Relaxed structures from a DFT study of these cases:
- an O vacancy with added H near the interface of orthorhombic HfO2(100) on amorphous SiO2
- an O vacancy near the interface of orthorhombic HfO2(100) on amorphous SiO2

They can include metastable forms and reference structures, such as a clean host or a free molecule. Learned potentials proposed many of the starting structures, and made any amorphous part.

A periodic cell (HHf50O173Si37, net moment 1 μB), relaxed in HSE06:
261
Lattice="11.2608 0 0 0.0512 11.2991 0 0 0 25.829" pbc="T T T"
O 9.65 7.973 0.014
O 11.171 10.22 0.043
O 6.72 1.079 0.151
O 2.877 6.01 0.164
O 4.941 7.643 0.222
O 9.279 1.91 0.295
O 0.344 6.765 0.327
O 7.243 8.845 0.265
O 4.877 4.15 0.423
O 2.452 10.919 0.385
Hf 2.403 1.836 0.945
Hf 9.081 4.117 0.955
Hf 1.094 4.959 0.959
Hf 3.552 9.296 1.089
Hf 11.258 8.572 1.194
Hf 4.624 5.875 1.291
Hf 6.813 10.685 1.258
Hf 10.427 0.61 1.434
Hf 5.885 2.795 1.355
Hf 8.2 7.382 1.405
O 4.228 1.607 1.781
O 10.87 3.704 1.85
O 8.763 10.71 1.751
O 6.559 6.194 1.882
O 1.859 8.431 1.899
O 0.948 1.094 2.447
O 7.675 3.325 2.42
O 2.019 3.394 2.43
O 5.319 10.054 2.394
O 8.86 5.594 2.577
O 4.157 7.88 2.645
O 9.892 7.905 2.557
O 6.467 1.016 2.723
O 3.216 5.568 2.658
O 10.999 10.192 2.676
O 0.727 6.123 2.945
O 5.299 4.005 3.028
O 7.486 8.647 2.984
O 3.023 10.684 3.013
O 9.774 1.626 3.109
Hf 4.596 0.511 3.594
Hf 0.267 2.839 3.609
Hf 7.039 5.097 3.642
Hf 2.423 7.298 3.611
Hf 9.246 9.66 3.711
Hf 7.928 1.809 4.016
Hf 3.429 4.059 4.01
Hf 10.274 6.279 4.015
Hf 5.642 8.559 3.958
Hf 1.269 10.837 3.975
O 3.499 1.97 4.456
O 10.314 4.227 4.521
O 5.816 6.504 4.481
O 1.266 8.756 4.51
O 8.084 11.061 4.528
O 0.52 1.286 5.013
O 7.284 3.56 5.05
O 9.543 8.078 5.048
O 5.06 10.318 5.005
O 2.75 5.805 5.109
O 1.68 3.538 5.209
O 8.446 5.809 5.203
O 3.936 8.05 5.241
O 6.173 1.297 5.31
O 10.686 10.341 5.256
O 4.669 4.256 5.712
O 0.186 6.52 5.72
O 6.939 8.796 5.673
O 2.474 11.054 5.699
O 9.141 2.027 5.75
Hf 2.303 1.794 6.261
Hf 9.076 4.074 6.282
Hf 4.566 6.323 6.263
Hf 0.082 8.603 6.259
Hf 6.837 10.852 6.265
Hf 10.327 0.632 6.605
Hf 1.365 5.115 6.644
Hf 8.099 7.402 6.583
Hf 3.643 9.644 6.596
Hf 5.843 2.871 6.65
O 6.408 6.222 7.111
O 1.912 8.539 7.15
O 4.122 1.75 7.171
O 10.902 3.973 7.163
O 8.649 10.794 7.17
O 0.835 1.142 7.576
O 9.874 7.935 7.63
O 5.399 10.201 7.615
O 7.614 3.433 7.702
O 3.149 5.647 7.672
O 8.757 5.672 7.821
O 4.267 7.946 7.839
O 11.008 10.176 7.822
O 1.989 3.386 7.902
O 6.5 1.16 7.955
O 0.774 6.252 8.335
O 7.516 8.541 8.323
O 3.077 10.798 8.326
O 9.74 1.757 8.41
O 5.251 3.961 8.405
Hf 4.717 0.641 8.928
Hf 0.187 2.881 8.921
Hf 6.932 5.2 8.888
Hf 2.504 7.395 8.856
Hf 9.211 9.706 8.868
Hf 10.184 6.404 9.176
Hf 1.247 10.798 9.151
Hf 7.904 1.915 9.336
Hf 3.428 4.028 9.316
Hf 5.701 8.665 9.255
O 5.683 6.579 9.679
O 1.271 8.74 9.721
O 10.294 4.346 9.828
O 3.543 1.991 9.941
O 8.276 11.223 9.956
O 0.616 1.231 10.078
O 2.729 5.807 10.237
O 9.584 8.145 10.216
O 5.177 10.422 10.184
O 7.279 3.703 10.386
O 8.39 5.957 10.376
O 10.698 10.333 10.369
O 3.844 8.148 10.512
O 6.166 1.444 10.608
O 1.602 3.534 10.581
O 6.978 8.919 10.938
O 4.641 4.288 11.038
O 0.053 6.571 11.007
O 2.388 10.923 10.994
O 9.11 2.204 11.14
Hf 4.453 6.366 11.423
Hf 2.176 1.578 11.462
Hf 9.007 4.261 11.476
Hf 0.143 8.652 11.454
Hf 6.681 10.918 11.649
Hf 9.932 0.407 11.663
Hf 1.238 5.236 11.824
Hf 8.2 7.538 11.812
Hf 5.889 3.037 12.095
O 6.371 6.336 12.139
H 1.855 8.03 12.246
Hf 3.27 9.408 12.195
O 10.814 3.98 12.495
O 0.289 1.475 12.58
O 8.416 11.047 12.568
O 3.004 5.782 12.813
O 9.851 8.166 12.856
O 10.944 10.289 12.945
O 3.43 1.11 12.965
O 8.764 5.789 12.96
O 5.06 10.39 12.98
O 6.06 1.256 13.112
O 4.597 7.697 13.138
O 1.881 3.301 13.24
O 7.458 3.792 13.197
Si 0.281 2.858 13.386
Si 6.082 7.205 13.546
O 7.259 8.257 13.514
O 4.546 3.442 13.576
Si 4.731 0.527 13.728
O 0.8 5.871 13.735
Si 10.277 9.249 14.005
O 2.599 9.734 14.043
Si 7.801 5.141 14.116
Si 2.276 6.08 14.305
Si 3.159 3.483 14.355
O 6.472 5.994 14.594
O 10.986 2.667 14.84
O 0.279 8.628 14.788
Si 1.845 8.856 15.142
O 9.163 9.59 15.122
O 2.872 4.849 15.162
O 2.535 7.391 15.186
O 4.714 0.643 15.363
O 2.831 2.329 15.447
O 8.683 4.972 15.454
O 0.366 0.29 15.958
Si 11.011 1.758 16.172
Si 4.071 1.8 16.333
O 9.472 7.34 16.435
O 5.019 3.124 16.497
O 9.461 1.554 16.576
Si 9.181 8.927 16.614
O 1.797 9.507 16.639
Si 9.373 5.755 16.702
O 10.768 5.007 17.043
Si 0.575 10.45 17.12
O 0.533 2.62 17.29
O 7.452 3.07 17.268
O 7.762 9.143 17.413
O 10.433 9.647 17.371
Si 5.994 3.572 17.704
O 3.656 1.37 17.845
Si 8.64 2.159 17.822
Si 11.029 3.795 18.099
O 6.049 5.146 18.11
O 8.583 5.551 18.078
O 0.922 11.262 18.478
O 8.001 0.948 18.66
O 9.675 3.082 18.669
Si 7.049 8.898 18.875
O 5.524 2.748 19.007
Si 7.288 5.792 18.971
O 5.437 9.05 19.163
Si 4.227 1.841 19.307
O 0.644 4.295 19.331
O 7.269 7.361 19.262
O 1.243 6.869 19.665
Si 8.413 0.076 19.95
O 7.774 9.922 19.895
Si 0.328 10.912 19.94
O 10.043 11.247 20.003
O 4.699 0.543 20.116
O 0.524 9.334 20.06
O 3.268 2.654 20.348
O 7.429 5.051 20.39
Si 1.143 5.407 20.354
O 3.059 8.689 20.375
Si 1.526 8.199 20.547
Si 4.662 8.77 20.581
O 2.62 5.086 20.886
O 0.981 0.435 21.119
O 5.06 4.335 21.193
O 7.985 0.883 21.254
O 5.176 7.427 21.328
Si 3.546 3.889 21.396
Si 4.673 0.178 21.696
Si 6.56 4.607 21.672
O 0.181 5.491 21.657
O 5.024 9.905 21.681
O 1.06 7.911 22.073
O 7.211 3.255 22.241
O 3.252 0.458 22.346
Si 7.233 1.662 22.411
Si 1.679 0.66 22.541
O 5.746 1.051 22.527
O 6.481 5.761 22.808
Si 0.449 6.598 22.815
Si 5.454 7.015 22.871
O 3.339 3.659 22.991
O 1.366 2.129 23.141
O 4.08 6.688 23.636
O 10.352 6.75 23.668
O 6.168 8.211 23.725
O 1.239 10.875 23.651
O 8.086 1.408 23.767
O 1.613 6.208 23.847
Si 2.493 2.842 24.109
Si 2.82 6.95 24.65
O 3.302 1.738 24.939
O 2.653 8.474 25.154
Si 5.87 8.675 25.226
Si 1.15 11.062 25.236
Si 7.911 1.923 25.259
Si 10.149 6.429 25.258
O 1.869 3.571 25.476
O 10.639 4.785 25.513
O 7.42 3.419 25.618
O 5.203 10.098 25.614
O 0.588 1.227 25.756
O 8.605 5.887 25.808

A periodic cell (HHf50O173Si37, charge -1), relaxed in HSE06:
261
Lattice="11.2608 0 0 0.0512 11.2991 0 0 0 25.829" pbc="T T T"
O 9.635 7.965 0.006
O 11.164 10.208 0.026
O 6.708 1.059 0.14
O 2.868 6.003 0.165
O 4.928 7.629 0.225
O 9.268 1.895 0.28
O 0.331 6.759 0.325
O 7.227 8.84 0.258
O 4.867 4.144 0.406
O 2.44 10.914 0.39
Hf 9.063 4.108 0.946
Hf 2.386 1.827 0.953
Hf 1.081 4.953 0.97
Hf 3.534 9.294 1.114
Hf 11.239 8.566 1.192
Hf 5.864 2.782 1.344
Hf 4.608 5.857 1.3
Hf 6.796 10.673 1.27
Hf 10.414 0.599 1.429
Hf 8.181 7.373 1.4
O 8.748 10.701 1.738
O 4.208 1.599 1.785
O 10.854 3.687 1.835
O 6.545 6.181 1.87
O 1.838 8.419 1.894
O 0.931 1.079 2.442
O 7.652 3.313 2.402
O 1.997 3.379 2.423
O 5.296 10.044 2.406
O 9.87 7.896 2.546
O 3.18 5.551 2.647
O 8.843 5.583 2.56
O 4.131 7.866 2.648
O 6.444 1.005 2.708
O 10.979 10.181 2.665
O 0.699 6.109 2.938
O 5.272 4.006 3.005
O 7.457 8.641 2.97
O 3.003 10.666 3.014
O 9.753 1.612 3.095
Hf 4.583 0.496 3.612
Hf 0.248 2.825 3.606
Hf 7.013 5.094 3.637
Hf 2.398 7.283 3.617
Hf 9.224 9.648 3.71
Hf 7.906 1.792 4.003
Hf 3.406 4.048 4.014
Hf 10.245 6.269 4.014
Hf 5.61 8.55 3.974
Hf 1.246 10.816 3.983
O 3.468 1.952 4.453
O 10.28 4.21 4.495
O 5.787 6.495 4.468
O 1.228 8.73 4.498
O 8.048 11.047 4.511
O 0.497 1.271 5.006
O 7.254 3.54 5.03
O 9.506 8.062 5.026
O 5.016 10.306 5.026
O 2.716 5.789 5.095
O 1.65 3.528 5.191
O 8.415 5.793 5.174
O 10.663 10.322 5.242
O 6.136 1.278 5.279
O 3.904 8.036 5.25
O 9.109 2.002 5.73
O 4.639 4.237 5.704
O 0.146 6.495 5.732
O 6.901 8.796 5.66
O 2.429 11.018 5.713
Hf 2.275 1.775 6.262
Hf 9.045 4.048 6.256
Hf 4.512 6.316 6.29
Hf 0.052 8.586 6.269
Hf 6.801 10.845 6.274
Hf 10.291 0.606 6.603
Hf 5.826 2.843 6.641
Hf 1.339 5.095 6.642
Hf 8.049 7.4 6.565
Hf 3.578 9.6 6.652
O 10.874 3.947 7.126
O 6.361 6.215 7.093
O 1.865 8.472 7.148
O 8.626 10.752 7.126
O 4.099 1.719 7.171
O 0.806 1.12 7.576
O 3.098 5.622 7.647
O 9.835 7.896 7.587
O 7.6 3.399 7.687
O 5.37 10.184 7.654
O 1.974 3.348 7.844
O 8.68 5.636 7.75
O 10.969 10.165 7.82
O 6.478 1.146 7.92
O 4.218 7.927 7.878
O 7.482 8.517 8.3
O 9.723 1.682 8.393
O 5.244 3.932 8.376
O 0.724 6.162 8.432
O 3.028 10.775 8.359
Hf 4.714 0.605 8.929
Hf 0.173 2.848 8.898
Hf 6.896 5.173 8.881
Hf 9.178 9.714 8.889
Hf 2.416 7.333 8.986
Hf 10.061 6.316 9.089
Hf 1.173 10.797 9.178
Hf 7.914 1.919 9.348
Hf 3.428 3.957 9.271
Hf 5.671 8.645 9.258
O 5.666 6.577 9.649
O 1.205 8.788 9.649
O 10.143 4.23 9.681
O 8.13 11.195 9.847
O 3.512 1.941 9.91
O 0.602 1.229 10.104
O 9.597 8.103 10.121
O 2.884 5.697 10.171
O 8.286 5.967 10.312
O 5.053 10.389 10.274
O 7.289 3.699 10.395
O 10.644 10.321 10.416
O 1.57 3.55 10.482
O 6.135 1.446 10.573
O 3.836 8.143 10.566
O 6.996 8.921 10.893
O 4.679 4.238 11.02
O 9.117 2.201 11.148
O 10.759 6.257 11.097
O 2.327 10.895 11.08
Hf 0.2 8.207 11.302
Hf 4.506 6.348 11.404
Hf 2.191 1.621 11.465
Hf 9.082 4.323 11.456
Hf 1.272 5.407 11.647
Hf 6.739 10.938 11.595
Hf 10.042 0.428 11.732
Hf 8.277 7.572 11.787
Hf 5.956 3.075 12.083
O 6.408 6.367 12.127
Hf 3.479 9.58 12.147
H 1.826 8.554 12.289
O 0.386 1.597 12.542
O 10.828 4.045 12.505
O 8.426 11.047 12.481
O 3.052 5.879 12.755
O 9.93 8.416 12.762
O 3.545 1.13 12.89
O 8.797 5.894 12.974
O 5.184 10.432 13.041
O 6.155 1.314 13.108
O 4.659 7.792 13.09
O 1.975 3.358 13.179
O 7.513 3.874 13.19
O 10.839 10.75 13.308
Si 0.366 2.967 13.357
Si 6.131 7.277 13.508
O 7.321 8.315 13.457
O 4.618 3.528 13.598
O 0.818 6.107 13.55
Si 4.829 0.602 13.727
Si 10.315 9.426 14
O 2.736 9.882 13.998
Si 7.834 5.221 14.108
Si 2.279 6.213 14.191
Si 3.2 3.601 14.315
O 6.511 6.088 14.589
O 0.351 8.767 14.712
O 11.128 2.752 14.836
Si 1.919 8.99 15.047
O 2.804 4.965 15.084
O 2.583 7.51 15.077
O 9.169 9.554 15.145
O 4.773 0.755 15.357
O 2.883 2.449 15.422
O 8.699 5.032 15.464
O 0.428 0.351 15.978
Si 11.082 1.82 16.143
Si 4.108 1.909 16.311
O 9.514 1.655 16.515
O 5.053 3.229 16.523
O 9.574 7.35 16.491
Si 9.254 8.931 16.631
O 1.881 9.582 16.578
Si 9.413 5.771 16.72
O 10.797 4.999 17.05
Si 0.65 10.487 17.101
O 0.588 2.636 17.312
O 7.488 3.113 17.284
O 10.512 9.676 17.361
O 7.841 9.133 17.457
Si 6.038 3.622 17.735
O 3.677 1.454 17.816
Si 8.689 2.19 17.788
Si 11.069 3.799 18.111
O 8.629 5.572 18.107
O 6.097 5.188 18.171
O 1.002 11.253 18.489
O 8.061 0.948 18.596
O 9.714 3.083 18.678
Si 7.105 8.909 18.903
O 5.566 2.765 19.02
Si 7.351 5.82 19.02
O 5.481 9.027 19.156
Si 4.247 1.876 19.288
O 0.679 4.3 19.346
O 7.352 7.387 19.341
O 1.268 6.874 19.67
Si 8.452 0.118 19.919
O 7.78 9.978 19.915
Si 0.365 10.916 19.93
O 10.079 11.262 19.974
O 4.679 0.547 20.073
O 0.535 9.336 20.078
O 3.302 2.682 20.349
O 7.48 5.064 20.434
Si 1.168 5.417 20.366
O 3.079 8.697 20.362
Si 1.546 8.205 20.551
Si 4.684 8.768 20.565
O 2.641 5.103 20.913
O 1.001 0.438 21.121
O 8.037 0.975 21.201
O 5.089 4.356 21.208
O 5.178 7.429 21.33
Si 3.574 3.905 21.411
O 5.048 9.917 21.648
Si 4.684 0.188 21.654
Si 6.585 4.629 21.702
O 0.19 5.5 21.656
O 1.085 7.911 22.078
O 3.276 0.461 22.337
O 7.227 3.28 22.286
Si 7.259 1.681 22.39
Si 1.702 0.662 22.541
O 5.772 1.063 22.458
O 6.49 5.787 22.831
Si 0.456 6.603 22.82
Si 5.446 7.027 22.879
O 3.364 3.657 23.002
O 1.387 2.133 23.135
O 4.071 6.686 23.632
O 1.259 10.877 23.648
O 10.354 6.753 23.663
O 6.139 8.236 23.726
O 8.079 1.381 23.754
O 1.612 6.203 23.852
Si 2.505 2.843 24.118
Si 2.816 6.95 24.657
O 3.305 1.732 24.945
Si 7.899 1.903 25.249
O 2.646 8.473 25.154
Si 5.846 8.673 25.236
Si 1.146 11.055 25.233
Si 10.139 6.422 25.254
O 1.866 3.567 25.477
O 10.629 4.779 25.506
O 7.408 3.401 25.599
O 5.179 10.092 25.633
O 0.578 1.219 25.746
O 8.591 5.878 25.794

A periodic cell (HHf50O173Si37, charge -1), relaxed in HSE06:
261
Lattice="11.2608 0 0 0.0512 11.2991 0 0 0 25.829" pbc="T T T"
O 9.648 7.977 0.004
O 11.169 10.221 0.039
O 6.719 1.075 0.134
O 2.872 6.011 0.174
O 4.937 7.64 0.219
O 7.24 8.848 0.249
O 9.281 1.907 0.276
O 0.339 6.769 0.322
O 4.885 4.161 0.4
O 2.451 10.923 0.383
Hf 2.397 1.841 0.946
Hf 9.076 4.118 0.943
Hf 1.089 4.962 0.963
Hf 3.551 9.305 1.099
Hf 11.255 8.574 1.194
Hf 5.881 2.799 1.337
Hf 4.624 5.872 1.297
Hf 6.813 10.685 1.253
Hf 10.423 0.614 1.43
Hf 8.197 7.388 1.397
O 8.763 10.716 1.734
O 4.226 1.616 1.766
O 10.864 3.701 1.835
O 6.56 6.203 1.871
O 1.854 8.436 1.893
O 0.946 1.097 2.437
O 7.668 3.329 2.4
O 2.012 3.401 2.415
O 5.31 10.058 2.38
O 9.886 7.908 2.547
O 8.859 5.597 2.56
O 4.151 7.883 2.637
O 6.463 1.019 2.704
O 3.208 5.572 2.656
O 10.992 10.197 2.672
O 0.721 6.124 2.932
O 5.293 4.022 3
O 7.481 8.665 2.959
O 3.019 10.688 2.999
O 9.769 1.632 3.094
Hf 4.594 0.519 3.59
Hf 0.263 2.844 3.605
Hf 7.038 5.106 3.633
Hf 2.42 7.303 3.614
Hf 9.245 9.662 3.712
Hf 7.923 1.813 4.005
Hf 3.425 4.066 4.011
Hf 10.269 6.282 4.012
Hf 5.638 8.569 3.951
Hf 1.264 10.84 3.974
O 3.488 1.979 4.432
O 10.303 4.228 4.502
O 5.814 6.513 4.463
O 1.259 8.758 4.5
O 8.081 11.069 4.507
O 0.513 1.292 4.998
O 7.279 3.563 5.031
O 9.537 8.081 5.029
O 5.051 10.325 4.984
O 2.742 5.812 5.104
O 1.671 3.55 5.192
O 8.441 5.812 5.182
O 3.93 8.057 5.224
O 6.167 1.303 5.282
O 10.691 10.34 5.26
O 6.936 8.808 5.644
O 9.134 2.027 5.736
O 4.668 4.264 5.695
O 0.181 6.523 5.712
O 2.467 11.062 5.681
Hf 2.29 1.806 6.255
Hf 9.065 4.072 6.273
Hf 4.561 6.333 6.257
Hf 0.075 8.604 6.27
Hf 6.837 10.864 6.261
Hf 10.314 0.633 6.616
Hf 5.846 2.873 6.643
Hf 1.365 5.128 6.649
Hf 8.088 7.417 6.571
Hf 3.625 9.652 6.59
O 4.12 1.749 7.132
O 10.897 3.996 7.144
O 6.393 6.238 7.098
O 1.906 8.523 7.14
O 8.655 10.776 7.139
O 0.831 1.149 7.559
O 9.872 7.918 7.596
O 5.386 10.208 7.574
O 7.613 3.431 7.691
O 3.148 5.661 7.664
O 8.712 5.666 7.78
O 4.263 7.952 7.815
O 6.502 1.17 7.921
O 1.995 3.395 7.868
O 10.997 10.186 7.859
O 7.523 8.551 8.288
O 3.053 10.803 8.311
O 9.743 1.739 8.396
O 5.248 3.953 8.388
O 0.777 6.247 8.363
Hf 4.717 0.66 8.898
Hf 0.197 2.884 8.915
Hf 6.909 5.198 8.9
Hf 2.532 7.397 8.874
Hf 9.2 9.73 8.9
Hf 10.131 6.34 9.111
Hf 5.705 8.666 9.226
Hf 1.237 10.805 9.189
Hf 3.427 4.034 9.318
Hf 7.92 1.926 9.351
O 10.18 4.268 9.733
O 5.656 6.574 9.658
O 1.28 8.758 9.691
O 3.538 2.008 9.899
O 8.209 11.225 9.867
O 0.646 1.246 10.059
O 9.588 8.109 10.149
O 5.196 10.435 10.105
O 2.786 5.807 10.221
O 7.283 3.715 10.394
O 8.349 5.973 10.36
O 1.597 3.589 10.54
O 3.89 8.205 10.485
O 10.702 10.32 10.492
O 6.138 1.476 10.574
O 6.983 8.918 10.882
O 4.647 4.292 11.047
O 11.069 6.368 11.001
O 2.451 10.946 10.999
O 9.1 2.207 11.176
Hf 0.16 8.367 11.334
Hf 2.196 1.632 11.443
Hf 4.434 6.416 11.434
Hf 9.045 4.297 11.472
Hf 6.631 10.939 11.593
Hf 9.955 0.414 11.783
Hf 8.224 7.605 11.803
Hf 1.315 5.388 11.866
Hf 5.91 3.073 12.099
O 6.367 6.402 12.126
Hf 3.195 9.409 12.219
H 1.288 9.403 12.383
O 0.37 1.599 12.499
O 10.822 4.059 12.513
O 8.332 11.023 12.472
O 9.888 8.492 12.768
O 3.131 5.747 12.915
O 5.005 10.416 12.914
O 3.429 1.18 12.96
O 8.791 5.903 12.97
O 6.052 1.267 13.083
O 4.596 7.779 13.124
O 1.938 3.383 13.239
O 7.486 3.881 13.184
Si 0.338 2.943 13.361
Si 6.085 7.282 13.52
O 7.263 8.335 13.473
O 10.67 10.871 13.469
O 4.61 3.474 13.621
Si 4.717 0.547 13.696
O 0.86 5.907 13.785
Si 7.817 5.23 14.104
Si 10.255 9.462 14.058
O 2.702 9.775 14.124
Si 3.202 3.544 14.364
Si 2.339 6.111 14.354
O 6.491 6.088 14.586
O 0.287 8.759 14.746
O 11.063 2.682 14.818
O 2.908 4.878 15.235
O 2.537 7.435 15.227
Si 1.85 8.904 15.156
O 9.09 9.509 15.185
O 4.721 0.649 15.338
O 2.86 2.367 15.439
O 8.676 5.027 15.46
O 0.43 0.304 16.002
Si 11.062 1.768 16.139
Si 4.088 1.806 16.312
O 9.501 1.58 16.528
O 5.055 3.113 16.511
O 9.547 7.327 16.538
Si 9.387 5.744 16.731
Si 9.193 8.902 16.669
O 1.788 9.496 16.683
O 10.768 4.966 17.053
Si 0.583 10.46 17.151
O 0.567 2.612 17.288
O 7.484 3.052 17.285
O 10.427 9.679 17.403
O 7.772 9.095 17.474
Si 6.024 3.546 17.721
O 3.672 1.365 17.828
Si 8.679 2.125 17.797
Si 11.045 3.76 18.105
O 6.068 5.115 18.148
O 8.596 5.524 18.109
O 0.918 11.265 18.52
O 8.054 0.882 18.605
O 9.702 3.028 18.68
Si 7.052 8.864 18.921
O 5.555 2.706 19.018
Si 7.307 5.764 19.006
O 5.436 9.014 19.178
Si 4.236 1.822 19.294
O 0.646 4.269 19.346
O 7.277 7.33 19.327
O 1.226 6.85 19.667
Si 8.409 0.063 19.944
O 7.749 9.916 19.937
Si 0.319 10.898 19.967
O 4.681 0.516 20.11
O 0.514 9.318 20.077
O 10.031 11.212 20.067
O 3.283 2.648 20.334
O 7.454 5.017 20.425
Si 1.142 5.389 20.358
O 3.049 8.666 20.366
Si 1.517 8.18 20.546
Si 4.647 8.746 20.587
O 2.624 5.078 20.88
O 0.976 0.427 21.137
O 7.957 0.937 21.2
O 5.065 4.335 21.186
O 5.158 7.406 21.338
Si 3.553 3.881 21.385
Si 4.662 0.161 21.691
Si 6.558 4.598 21.694
O 0.187 5.47 21.668
O 4.998 9.884 21.686
O 1.067 7.891 22.076
O 3.25 0.461 22.35
O 7.183 3.248 22.292
Si 7.224 1.652 22.407
O 5.746 1.02 22.52
Si 1.678 0.66 22.552
O 6.474 5.757 22.823
Si 0.452 6.583 22.821
Si 5.443 7.006 22.882
O 3.343 3.648 22.98
O 1.363 2.131 23.143
O 4.071 6.676 23.645
O 10.35 6.748 23.661
O 6.155 8.21 23.721
O 1.241 10.871 23.656
O 8.088 1.377 23.752
O 1.611 6.197 23.857
Si 2.494 2.844 24.108
Si 2.814 6.949 24.66
O 3.302 1.74 24.935
O 2.648 8.475 25.15
Si 7.913 1.914 25.243
Si 5.861 8.675 25.224
Si 1.149 11.063 25.239
Si 10.146 6.431 25.254
O 1.869 3.576 25.469
O 10.637 4.788 25.504
O 7.424 3.413 25.592
O 5.194 10.098 25.607
O 0.586 1.229 25.748
O 8.6 5.89 25.795
